Simulation summary

[HSE06 (relaxed in HSE06)] amorphous indium zinc oxide (In:Zn = 1:3 in atomic ratio) with interstitial oxygen, at a site where it rests at charge 0 as a peroxide ion, with O bonded to Zn at 1.98 Å, In at 2.18 Å, and O bonded to Zn at 1.94 Å, Zn at 2.08 Å, In at 2.27 Å (remark: a learned potential made the glass; not checked against measurements, and a related check on crystals missed; one site in one model; includes a lasting rearrangement of the glass): (0/-1) defect level below the bottom of the conduction band = 0.37 eV, (0/-2) defect level above the top of the valence band = 1.43 eV, (0/-1) defect level above the top of the valence band = 1.76 eV
[rev-vdW-DF2] clean Si(001)-(2×1) surface, band of the Si-H stretch of SiH bonded to two Cl and Ge (one mode per cell) at the reacting site after the step SiH2Cl2(g) → SiHCl2* + H* (at the two atoms of one dimer (bare Ge and bare Ge)), 2.4 nm² per periodic cell (remark: not checked against measurements; the product may have lower forms): IR band intensity per simulation cell (electric field along the surface normal) = 0.2 km/mol
[harmonic transition-state theory on r²SCAN+rVV10//rev-vdW-DF2] reaction Mo(N(CH3)2)4(NH)* → Mo(N(CH3)2)4* + NH* on Mo/N-terminated β-Mo2N(001) (remark: the same calculation in rev-vdW-DF2 missed its lab check on barriers): 200 °C forward rate constant, log10(k/s⁻¹) = 0.5, 300 °C forward rate constant, log10(k/s⁻¹) = 2.7, 400 °C forward rate constant, log10(k/s⁻¹) = 4.2
[harmonic transition-state theory on RPBE//rev-vdW-DF2] Al(CH3CH(CH2)CH3)F* → Al(CH3CH(CH2)CH3)* + F* on the Al/Rh-terminated RhAl(110) surface: 200 °C forward rate constant, log10(k/s⁻¹) = 6.3, 300 °C forward rate constant, log10(k/s⁻¹) = 7.5, 400 °C forward rate constant, log10(k/s⁻¹) = 8.3, log10(k_rev/s⁻¹) at 300 °C, per site at unit coverages = 11.2
[scalar-relativistic Hartree-Fock] an isolated pair of neutral Fe and Ba atoms, lowest electronic state found, head-on collision, by centre-of-mass energy (remark: not checked against measurements): turning-point distance for a collision energy of 10 eV = 1.787 Å, turning-point distance for a collision energy of 30 eV = 1.410 Å, turning-point distance for a collision energy of 100 eV = 1.102 Å, turning-point distance for a collision energy of 300 eV = 0.866 Å, turning-point distance for a collision energy of 1000 eV = 0.626 Å, turning-point distance for a collision energy of 3000 eV = 0.4495 Å
[transition-state theory on optB88-vdW//r²SCAN+rVV10] bare ruthenium(0001), RuO4 adsorbed on a full inhibitor layer of C6H6 (bound by C6H6 → C6H6*; 2.5 per nm²), in-plane cell area 1.57 nm² (remark: not checked against measurements; with estimated vibrations): activation energy of non-dissociative desorption at 250 °C (Arrhenius) = 1.66 eV, log10[k_des,mol (s⁻¹)] at 150 °C = -2.6, log10[k_des,mol (s⁻¹)] at 250 °C = 1.2, log10[k_des,mol (s⁻¹)] at 350 °C = 3.8
[r²SCAN on r²SCAN+rVV10 geometries] a free-standing (011) film of 8 cation layers cut from monoclinic (P21/c) HfO2, at +1.5% biaxial strain, bare (remark: not checked against measurements): γ_surf (mean of both faces, relative to the equally strained crystal) = 1.69 J/m2, total energy minus that of the strain-free bulk P21/c structure = 514.3 meV per cation, energy of the equally strained parent crystal relative to the unstrained bulk monoclinic (P21/c) phase = 8.8 meV per cation, absolute electrostatic potential energy difference between the vacuum regions on either side of the slab = 0.00 eV
[harmonic transition-state theory on optB88-vdW//rev-vdW-DF2] CH3N(C)CH2CN(CH3)CH3* + O* → CH3N(C)CH2CN(CH2)CH3* + OH* step on the (111) surface of Ni (remark: the same calculation in rev-vdW-DF2 missed its lab check on barriers): log₁₀(k_1/s⁻¹), forward step, per site with θ = 1 for each adsorbed reactant, T = 200 °C = 0.0, log₁₀(k_1/s⁻¹), forward step, per site with θ = 1 for each adsorbed reactant, T = 300 °C = 2.5, log₁₀(k_1/s⁻¹), forward step, per site with θ = 1 for each adsorbed reactant, T = 400 °C = 4.2, log10(k_rev/s⁻¹) at 300 °C, per site at unit coverages = 3.4
[rev-vdW-DF2//r²SCAN+rVV10] bare tungsten(110), reaction HfCp(NMe2)3 → C11H22HfN3* + H* (by C-H scission; HfCp(NMe2)3 = (cyclopentadienyl)tris(dimethylamido)hafnium) at a full inhibitor layer of trimethoxy(propyl)silane (bound by Si(nPr)(OMe)3 → SiC5H13O2* + CH2O* + ½ H2; 2.0 per nm²), less one molecule per cell,, in-plane cell area 1.48 nm² (remark: not checked against measurements; the reference layer relaxed to a lower form): E_TS − E(separated reactants) = -0.98 eV, E_TS − E_IS, with the adsorbed state as initial state (IS) = 0.57 eV, inhibitor-induced shift in transition-state energy (inhibited minus uninhibited surface, each at its best site) = 1.69 eV, ΔE, separated reactants → adsorbed products = -2.03 eV
[r²SCAN-D4/SMD//B3LYP-D4 with 12 explicit outer waters] [Fe(C2H7NO)(H2O)5]³⁺ + C2H7NO ⇌ [Fe(C2H8NO)2(OH)2(H2O)2]³⁺ + H2O in water, ligand, in any protonation state: ethanolamine (remark: the same calculation in ωB97M-V/SMD missed its lab check; the method's mean absolute error on like measurements is 1.9 log units): log stability constant (log₁₀ K) at 25 °C = 5.1
[r²SCAN ΔSCF on r²SCAN+rVV10 geometries] Al2O3 (amorphous, 7.2 surface F per nm²), surface Al atom (bonded to F and 3 O, and to C of the adsorbate; 1.4 Å below the adsorbate-free surface's top heavy atom) beside intact adsorbed AlMe3, 0.90 nm⁻² coverage (remark: its lab check passed, but had no case like this; one small patch, and a learned potential made the glass; the surface is metastable, as it has a lower form; partly dissociated, with a bond stretched by over 18%; at best metastable, as a reacted form is lower; a bond of the surface opens): Al 2p3/2 BE shift from the substrate signal = -0.06 eV, Al 2p3/2 CLS in the initial-state approximation, relative to the substrate peak = -0.01 eV, relaxation contribution to the Al 2p3/2 chemical shift with respect to the substrate peak = -0.05 eV
[HISS] 4H-SiC, C interstitial, net magnetization 1 μB (q = +1), 2 μB (q = 0) (remark: the spin is unsure; such values missed their lab check): vertical transition energy for radiative electron capture, initial charge state +1 = 1.41 eV, optical ionization energy (vertical) for electron detrapping from charge 0 = 2.44 eV, photon energy of vertical emission on hole capture at charge 0, if radiative = 1.24 eV, vertical excitation energy from the VBM to the defect level, initial charge state +1 = 2.27 eV
[r²SCAN+rVV10] vacancy-compensated La-doped Hf0.5Zr0.5O2 (monoclinic, P21/c) with 6.25% La on cation sites and 1.56% vacancies on O sites, 0 GPa, Hf15Zr15La2O63 quasirandom supercell, single configuration (remark: not checked against measurements): min(a_pc, b_pc, c_pc) = 5.127 Å, middle pseudocubic lattice parameter = 5.251 Å, largest of the three pseudocubic cell lengths = 5.280 Å
[ωB97M-V/SMD//B3LYP-D4] Si-N bond breaking by H2O (aqueous, Si3N4 cluster model Si(NH2)2F-N(SiH3)2), associative mechanism, in pure water, 3 extra water molecules treated explicitly (remark: this method missed its lab check; in ωB97M-V/SMD it lies below a neighboring minimum, so is no barrier from that side): ΔG‡(TS1) vs. separated reactants (Si–O formation, 25 °C) = 44.9 kJ/mol, ΔG‡ of TS5 measured from the separated reactants (H-transfer step, 25 °C) = 20.7 kJ/mol, Gibbs energy of the seventh transition state relative to the separated reactants (Si-N breaks, 25 °C) = 16.3 kJ/mol
[r²SCAN+rVV10//rev-vdW-DF2] *C2H6 → *C2H5 + *H over Ir(111) (remark: the same calculation in rev-vdW-DF2 missed its lab check): barrier height from the adsorbed reactant to the transition state = 0.45 eV, apparent activation energy relative to the gas-phase reactant = 0.09 eV
[r²SCAN+rVV10] bare TiN(100), bis(tert-butylimido)bis(dimethylamido)molybdenum adsorbed on a full inhibitor layer of aniline (bound by aniline → C6H6N* + ½ H2; 4.5 per nm²), less one molecule per cell,, 1.78 nm² cell (remark: not checked against measurements): energy change on adsorption of the intact molecule (negative if bound) = -0.74 eV
[r²SCAN-D4//ωB97X-D3(BJ)] product complex of the gas-phase protolysis Rh(MeCp)(chd) + HCl → Rh(chd)Cl + MeCpH, singlet; MeCpH: 1-methylcyclopentadiene, chd: 1,3-cyclohexadiene (remark: not checked against measurements): H − H(separated reactants) at 298 K = -28.8 kJ/mol
[ωB97M-V//ωB97X-D3(BJ)] the gas-phase dissociative electron attachment e⁻ + Pd(PF3) → Pd + PF3⁻ (remark: not checked against measurements; unsure, as CCSD(T) disagrees): thermochemical threshold at 0 K = 2.06 eV
[HSE] HfO2 on (001) silicon, Hf atom (bonded to 6 O at 1.98 to 2.17 Å; 2.2 Å into the amorphous HfO2 from the interface) in a stack (remark: one small model of the interface): IAO partial charge on Hf in the ground state = 1.53 e
[BEEF-vdW on rescaled rev-vdW-DF2 geometries] P in place of one Al atom 2.5 Å below the Al/Sc-terminated Al3Sc(111) surface (remark: the same calculation in rev-vdW-DF2 missed its lab check on pure metals): substitutional incorporation energy (P source: gaseous PH3 minus 3/2 H2, Al sink: crystalline Al) = -0.39 eV, segregation energy relative to the equivalent site 4.9 Å below the surface (negative if this site is favored) = -0.29 eV
[r²SCAN+rVV10] Cu(110) surface carrying 5.6 adsorbed hydrogen atoms per nm², with no termination before adsorption, 0.72 nm² slab cell (remark: from a provisional projection): avg. ICOHP (Cu–Cu back bonds, intact), before modification, surface Cu binding 1 added H = -0.88 eV, back-bond strength as mean ICOHP after modification, intact Cu–Cu bonds of surface Cu bonded to 1 added H = -0.81 eV
[r²SCAN] Rh/TiC/Rh via interface, fcc Rh(111) on both sides, with 4 atomic planes of rock-salt TiC(001), written from the bottom layer up, lattice-matched with 15:10:15 surface cells, strains up to 1.4%, close-packed rows misoriented by 4° at the lower interface and 4° at the upper, upper lead a twin of the lower (remark: an idealized interface): interlayer separation, TiC to upper rhodium = 2.15 Å, minimum C-Rh distance at the interface between the TiC and the upper Rh = 2.07 Å, minimum Ti-Rh distance at the interface between the TiC and the upper Rh = 2.49 Å
[r²SCAN] Mo (No. 229), (112)[11-1] shear loading, all other σ_ij = 0: separation of the neighboring molybdenum atoms pulled apart most when sheared to 17.5% strain = 3.000 Å, separation of the neighboring molybdenum atoms pulled apart most when sheared to 21% strain = 3.059 Å, separation of the neighboring molybdenum atoms pulled apart most when sheared to 24.5% strain = 3.116 Å
[ωB97M-V//ωB97X-D3(BJ)] cleavage of the RhI(CO)2–CO bond in gas-phase RhI(CO)3 (remark: not checked against measurements): bond cleavage energy at 0 K = 1.40 eV
[HSE] α-quartz SiO2 (No. 154), C-for-O substitution complexed with a Mg-for-Si substitution, charge -1, spin 1/2, about C1 symmetry, nucleus: Si with 3 O at 1.63 to 1.65 Å and 1 C at 1.79 Å, 1.79 Å from the atom with the most spin (remark: the isotropic part lacks core polarization): isotropic hyperfine interaction with the ²⁹Si nucleus = 47.9 MHz, anisotropic ²⁹Si hyperfine constant b (A∥ = a + 2b) = -5.68 MHz
[r²SCAN+rVV10//rev-vdW-DF2] reaction of Ni(tmeda)Cl2* with Al(CH3)3* to form Ni(tmeda)Cl* and Al(CH3)3Cl* on Al/Ni-terminated NiAl(110), tmeda: tetramethylethylenediamine (remark: this method puts whole depositions too far uphill): reaction energy for separately adsorbed reactants and products = -0.30 eV
[HSE06 on r²SCAN geometries] a-InGaZnO4, O atom (bonded to 2 In and 1 Zn; 2.87 Å from the defect) at interstitial H (charge -1; as H on metal; nearest metals Zn at 1.8 Å, In at 1.8 Å, In at 2.6 Å, In at 3.2 Å and Ga at 3.3 Å) (remark: such values missed their lab check; a learned potential made the glass; usually not the lowest form at this charge; includes a lasting rearrangement of the glass): NQCC C_Q for ¹⁷O = 4.20 MHz
[HISS] amorphous indium gallium zinc oxide (In:Ga:Zn = 1:4:1 in atomic ratio) with interstitial hydrogen, sample mean (remark: a learned potential made the glass; not checked against measurements; some of its traps are shallow in r2SCAN, and may ionise in a larger cell): (+1/-1) charge transition level below the conduction band minimum, between the most stable site of each charge state = 0.05 eV
[HSE06 on r²SCAN geometries] amorphous In-Ga-Zn oxide (In:Ga:Zn = 1:3:2), Ga atom (neighbours O at 1.80, 1.82 and 1.85 Å; H at 1.67 Å; nearest metal Ga at 2.83 Å; 1.67 Å from the defect) at an O vacancy holding one H (charge +1; as H on metal; the missing O was bonded to 2 Ga and 1 Zn; nearest metals Ga at 2.0 Å, Ga at 2.0 Å, Zn at 2.9 Å, Ga at 3.2 Å and Ga at 3.3 Å) (remark: such values missed their lab check; a learned potential made the glass): ⁷¹Ga QCC (C_Q) = 15.9 MHz, electric-field-gradient (EFG) asymmetry η = 0.86
[HSE] B3 AlP, W-for-Al substitution: nearest-neighbour W–P distance, charge state +2 = 2.33 Å, off-center distance of the W dopant, charge state +2 = 0.06 Å, nearest-neighbour W–P distance, charge state +1 = 2.36 Å, off-center distance of the W dopant, charge state +1 = 0.04 Å, nearest-neighbour W–P distance, charge state 0 = 2.39 Å, off-center distance of the W dopant, charge state 0 = 0.05 Å
[r²SCAN-D4//ωB97X-D3(BJ)] the gas-phase dissociative electron attachment e⁻ + AsH2(CF3) → AsH2 + CF3⁻ (remark: not checked against measurements): thermochemical threshold at 0 K = 1.02 eV
[optB88-vdW//rev-vdW-DF2] adsorbed CH3CCH on Hf/N-terminated HfN(100) (remark: the same calculation in rev-vdW-DF2 missed its lab check on binding energies; the program warned about an electronic state): Gibbs free energy change on adsorption (harmonic) at 200 °C and 10 Pa = -0.62 eV, Gibbs free energy change on adsorption (harmonic) at 300 °C and 10 Pa = -0.37 eV, Gibbs free energy change on adsorption (harmonic) at 400 °C and 10 Pa = -0.12 eV